First-principles data

| formula | space group | system | method | result | experiment |
|---|---|---|---|---|---|
| BaThN$_2$ | P6$_3$/mmc | - | r2SCAN meta-GGA | shear modulus 50 GPa; Young's modulus 131 GPa | - |
| half-Heusler CePtBi | - | - | r2SCAN meta-GGA | volume 27.0 Å³ per atom | - |
| AsSeS | C2/m | - | G0W0 from r2SCAN (with r2SCAN's spin-orbit coupling added) | theoretical least direct gap by G0W0 with spin-orbit coupling 0.99 eV; theoretical excess of the least direct gap over the band gap by G0W0 with spin-orbit coupling 0.30 eV | - |
| Sr$_2$PdO$_3$ | Immm | (001) surface plane | r2SCAN+rVV10 | ionization potential 3.01 eV | - |
| Mn$_6$NiPdN$_2$ | P4/mmm | - | r2SCAN meta-GGA | volume 12.1 Å³ per atom | - |
| Pb$_3$Zr$_2$TiO$_9$ | P3m1 | - | r2SCAN meta-GGA | formation energy -2.65 eV per atom | - |
| V$_5$Pt | C2/m | - | the RPA on formation and cohesion (on r2SCAN's orbitals) | formation energy by the RPA -0.31 eV per atom | - |
| Ti$_5$Ga$_4$ | P6$_3$/mcm | (11-22) surface plane | r2SCAN meta-GGA | surface energy 1.73 J/m² | - |
| Ruddlesden-Popper K$_3$Mn$_2$F$_7$ | - | - | r2SCAN+U | shear modulus 25 GPa; Young's modulus 65 GPa | - |
| Ta$_4$Ni$_2$C | Fd-3m | (311) surface plane, spin-paired calculation | r2SCAN meta-GGA | surface energy 3.16 J/m² | - |
| Li$_2$BaSiTe$_4$ | I-42m | - | r2SCAN meta-GGA | volume 31.9 Å³ per atom | - |
| Y$_2$TiWO$_8$ | C2 | gap: HSE06, wavelength: 589, thickness: 500 | an independent-particle absorption spectrum (r2SCAN, shifted to HSE06's gap) | theoretical height of the onset of absorption above the band gap 0.36 eV; refractive index at 589 nm 2.17; birefringence at 589 nm 0.126 | - |
| Ag6Al | C2/m | - | r2SCAN meta-GGA | volume 16.9 Å³ per atom | - |
| berlinite (AlPO4) | P3121 | - | HSE06 hybrid DFT | theoretical band gap 7.71 eV | AlPO4 (phase not stated): optical gap 8.1 eV |
| PbMg$_2$F$_6$ | P4/mmm | - | r2SCAN meta-GGA | density 4.94 g/cm³; energy above competing phases 41 meV/atom; cohesive energy 4.65 eV/atom | - |
| LiPdH3 | Pm-3m | (210) surface | r2SCAN meta-GGA | work function 4.12 eV | - |
| Fe$_2$BeSi | I4/mmm | - | r2SCAN meta-GGA | volume 9.9 Å³ per atom | - |
| NaIrF$_6$ | R-3 | - | r2SCAN meta-GGA | bulk modulus 12 GPa | - |
| Rh$_2$InSi | Pnma | (101) surface plane | r2SCAN meta-GGA | surface energy 1.25 J/m² | - |
| ordered Cd$_{0.8}$Zn$_{0.2}$Te | R3m | (11-20) surface plane | r2SCAN+rVV10 | ionization potential 5.51 eV | - |
| Cu$_2$ZnIn$_2$S$_5$ | Cm | - | r2SCAN meta-GGA | volume 20.9 Å³ per atom | - |
| CuAsS | Pbcn | - | HSE06 hybrid DFT | theoretical least direct gap 1.16 eV | - |
| Cu$_2$NiSiO$_5$ | C2/m | - | r2SCAN meta-GGA | bulk modulus 133 GPa | - |
| SrCeH5 | Cc | - | r2SCAN meta-GGA | bulk modulus 51 GPa | - |